Calculated properties

Crystal	Space group	Theory	Basal-plane ρλ [10⁻¹⁶ Ω m²]	out-of-plane (c-axis) ρλ product [10⁻¹⁶ Ω m²]
La2AgAu	R3m, no. 160	r²SCAN	15.20	22.28